r2SCAN+rVV10 gives Sr(H2PO2)2 in #15 (at 300 K) a lattice thermal conductivity (a) of 0.98 W/(m K) and a lattice thermal conductivity (b) of 4.3 W/(m K).